First-principles data

LAK on r2SCAN geometries run on amorphous-phase In2O3, O atom (bonded to 4 In at 2.05 to 2.20 Å), defect-free quenched configuration #1 (remark: such values missed their lab check; a learned potential made the glass) finished: ¹⁷O quadrupole coupling constant (C_Q) = 2.92 MHz
rev-vdW-DF2 run on dissociation of adsorbed Si2H6 into 2 adsorbed SiH3 on Mo(110) at a Cl precoverage of 5.3 nm⁻², slab area 1.12 × 10⁻¹⁴ cm² per cell (remark: not checked against measurements; an adsorbate has partly split; it may split as it lands; the layer rearranges into a higher form than its reference, and a lower one may exist) finished: ΔE_rxn (species adsorbed separately) = -0.62 eV
LC-ωPBE-D3(BJ)/SMD//B3LYP-D4 run on reaction H2SO4 + Si(OH)3(OB(OH)2) → S(O)2(OH)(OB(OH)2) + Si(OH)4 in water, 1 mol dm⁻³ in pure water, undissociated forms, no explicit solvent (remark: checked against only a few measurements) finished: G(products) − G(reactants) at 25 °C = 14.3 kJ mol⁻¹
transition-state theory on rev-vdW-DF2//r2SCAN+rVV10 run on bare tungsten(110), reaction [C2H3O2]* + MoO2Cl2 → Cl* + [C2H3O2]MoO2Cl* at a full inhibitor layer of acetic acid (bound by AcOH → C2H3O2* + ½ H2; 7.4 per nm²), less one molecule per cell,, in-plane cell area 1.48 nm², pressure of the gas 10 Pa (remark: not checked against measurements; from a constrained structure, not a true saddle; the product can fall back, so it assumes a further step that takes 1 s; with estimated vibrations) finished: log10 of the net rate per site in s⁻¹ at 250 °C, for this reaction in the absence of competing ones = -14.4, log10 of the net rate per site in s⁻¹ at 400 °C, for this reaction in the absence of competing ones = -14.4, log10 of the net rate per site in s⁻¹ at 550 °C, for this reaction in the absence of competing ones = -14.3